Calculated properties

We ran HSE06 on r²SCAN geometries on an extra Bi atom in hydrogenated amorphous silicon nitride (SiN:H) with 20% H (mean over cells' lowest sites) (remark: not checked against measurements; the glass is a bond-switching model; the guest binds to a flaw of the glass in some cells) and found that its (3+/2+) triple donor level above the valence band is 1.02 eV, its (2+/+) double donor level above the valence band is 1.58 eV, its (+/0) donor level above the valence band is 2.18 eV and its (0/−) acceptor level above the valence band is 2.80 eV.
When Re adatom on a freestanding 2H-WSe2 monolayer is calculated with rev-vdW-DF2 (remark: the same atoms are lower as another defect; such values missed their lab check), the (+/0) donor level above the valence band is 0.25 eV, the (+/0) donor level below the conduction band is 1.35 eV, the (+1/0) charge transition level relative to the vacuum level is -5.07 eV, the (0/−) acceptor level above the valence band is 0.98 eV, the (0/−) acceptor level below the conduction band is 0.62 eV and the (0/-1) charge transition level relative to the vacuum level is -4.33 eV.
We ran HSE on a W_{i} center in monoclinic hafnium(IV) oxide (total spin moment of 0 μB in the +2 charge state and 1 μB in the +1 charge state) and found that its (2+/+) double donor level above the valence band is 3.89 eV and its (2+/+) double donor level below the conduction band is 1.83 eV.
We ran DD-RSH-CAM on Ru on Sc's site in cubic Sc2O3 in Ia-3 (on the 8a site with 6 O neighbours at a mean 2.12 Å) (remark: less sure for a partly filled d or f shell; the carriers may be the host's own; a charge may not be stable; the host's gap may be too wide) and found that its (4+/2+) transition level above the valence band is 0.54 eV and its (4+/2+) transition level below the conduction band is 6.74 eV.
When a Ru_{In} center in ordered In0.5Al0.5P in P-4m2 is calculated with r²SCAN with HSE06 band edges (remark: less sure for a partly filled d or f shell; a charge may not be stable), the (−/2−) double acceptor level above the valence band is 2.11 eV and the (−/2−) double acceptor level below the conduction band is 0.16 eV.
When a Ru_{Ba} center in rhombohedral barium metatitanate is calculated with HSE (remark: not converged with the cell's size; less sure for a partly filled d or f shell; the host's gap is unsure), the (0/−) acceptor level above the valence band is 3.21 eV and the (0/−) acceptor level below the conduction band is 0.95 eV.
We ran HSE on a V_{Si}-V_{O} pair in disilicon dinitride oxide in Cmc21 (lowest formation energy configuration for each q) (remark: the spin is unsure; not checked against measurements) and found that its (0/−) acceptor level above the valence band is 2.29 eV, its linear pressure coefficient of ε(0/-1) − E_VBM is 23 meV/GPa and its rate of change with pressure of EC − ET for the (0/-1) level is 35 meV/GPa.
We ran HISS on a Li_{i}-N_{O} pair in alpha-quartz silicon(IV) oxide (total spin moment of 1 μB in the +1 charge state and 0 μB in the 0 charge state) (remark: this method missed its lab check) and found that its (+/0) donor level above the valence band is 3.07 eV and its (+/0) donor level below the conduction band is 5.90 eV.
We ran HSE on an Ag_{i} center in Al7BN8 in Cm (ordered alloy) (remark: a lower state may be missing; less sure for a partly filled d or f shell; the host's gap may be too narrow; this method missed its lab check) and found that its (+/0) donor level above the valence band is 3.54 eV, its (+/0) donor level below the conduction band is 1.51 eV, its (0/−) acceptor level above the valence band is 3.94 eV and its (0/−) acceptor level below the conduction band is 1.11 eV.
We ran r²SCAN+rVV10 with spin–orbit coupling on an adatom of vanadium on free-standing monolayer 2H-WS2 (remark: such values missed their lab check) and found that its (2+/+) double donor level above the valence band is -0.60 eV, its (2+/+) double donor level below the conduction band is 2.32 eV, its (+2/+1) charge transition level relative to the vacuum level is -6.33 eV, its (+/0) donor level above the valence band is 0.75 eV, its (+/0) donor level below the conduction band is 0.96 eV and its (+1/0) charge transition level relative to the vacuum level is -4.97 eV.
We ran DD-r²SCAN on Fe on Ti's site in rutile TiO2 in P42/mnm (net spin 4 μB at charge +2 and 3 μB at charge +1) (remark: one charge is never the lowest (negative U); the spin is unsure; depends on the cell's size; the host itself traps this carrier about as well) and found that its (2+/+) double donor level above the valence band is 0.46 eV and its (2+/+) double donor level below the conduction band is 3.02 eV.
When Re substituting for In in free-standing monolayer InSe is calculated with dielectric-dependent range-separated hybrid r²SCAN (remark: the defect holds the carrier little better than the perfect sheet does; such values missed their lab check), the (2+/+) double donor level above the valence band is 0.22 eV, the (2+/+) double donor level below the conduction band is 2.96 eV and the (+2/+1) charge transition level relative to the vacuum level is -6.72 eV.
We ran r²SCAN with HSE06 band edges on a W_{i} center in magnesium aluminium oxide spinel in Fd-3m (remark: a lower state may be missing; spin-orbit coupling matters here, and is left out; less sure for a partly filled d or f shell; an unsure finite-size correction; the host's gap may be too narrow) and found that its (4+/3+) transition level above the valence band is 2.66 eV, its (4+/3+) transition level below the conduction band is 4.52 eV, its (3+/2+) triple donor level above the valence band is 4.78 eV and its (3+/2+) triple donor level below the conduction band is 2.40 eV.
We ran HSE on a Ni_{Ti} center in ordered PbZr0.5Ti0.5O3 in R3m (remark: less sure for a partly filled d or f shell; a charge may not be stable; the carriers may be the host's own; the host's gap is unsure; this method missed its lab check) and found that its (2−/4−) transition level above the valence band is 3.85 eV and its (2−/4−) transition level below the conduction band is 0.07 eV.
When a Hf_{Al}-Be_{Al} pair in wurtzite aluminium nitride (lowest formation energy configuration for each q) is calculated with HSE (remark: its two charges lie on unlike sites or axes; not checked against measurements), the (+/0) donor level above the valence band is 0.45 eV, the linear pressure coefficient of ε(+1/0) − E_VBM is -20 meV/GPa and the rate of change with pressure of EC − ET for the (+1/0) level is 64 meV/GPa.
When a Mg_{Ge} center in hexagonal germanium(IV) oxide (spin magnetic moments of 0 and 1 μB in charge states 0 and -1, respectively, metastable in charge state -1) is calculated with HISS (remark: it has rearranged away from the named sites; this method missed its lab check), the (0/−) acceptor level above the valence band is 6.28 eV and the (0/−) acceptor level below the conduction band is 0.64 eV.